Gd3ONSe2 (C2/m)
functional: HSE06
calculated lowest direct bandgap: 2.77 eV

AlB2-type TaB₂ (#191)
functional: r²SCAN
fraction of incident solar radiation absorbed by a flat surface: 22 %
visible light transmittance of a film 10 nm thick: 22 %
LSPR quality factor −ε′/ε″ (λ = 633 nm): 0.86
reflectance at 633 nm: 71 %
reflectance contrast between polarisations at 633 nm: 6 points

cubic antiperovskite Li₃OCl
functional: r²SCAN
B0: 57 GPa

rhombohedral Cl1 Ge1 (#166)
functional: Boltzmann equation in r²SCAN+D4
mean relative phonon linewidth at 300 K (dispersion-corrected r2SCAN): 9.5 %

monoclinic ordered Ba₀.₂₅Sr₀.₇₅ZrSe₃ (#6), (102̄) slab
functional: r²SCAN
remark: may be polar
surface energy per unit area: 0.49 J/m2

Sr2CaTeO6 (P21/c)
functional: r²SCANh
net spin moment: 0.00 Bohr magnetons per atom

YBiO3 (R3c)
functional: DD-r²SCANH with spin-orbit coupling
bandgap difference (lowest direct − fundamental, DD-r2SCANH): 0.14 eV

monoclinic C4 Hf4 Zr1 (#12), (201) slab
functional: r²SCAN
surface energy per unit area: 2.38 J/m2

Mn3WO6 (R-3)
functional: r²SCAN
thermal-conductivity-weighted median phonon mean free path at 300 K from r2SCAN BTE calculations: 15.0 nm
fractional four-phonon contribution to the inverse lifetime of heat-carrying phonons at 300 K from Boltzmann transport theory at the r2SCAN level: 12.0 %

Ag2GaTe3 (Imm2), (100) surface
functional: r²SCAN+rVV10
surface energy per unit area: 0.33 J/m2

monoclinic ordered KTe₀.₅Se₁.₅ (#14)
functional: strained cells' levels (r²SCAN, without spin-orbit coupling)
conduction-band deformation potential: 1.3 eV

tetragonal As1 Cr1 O6 Sn1 (#102)
functional: r²SCAN+U
modulus of rigidity: 120 GPa
elastic modulus (E): 306 GPa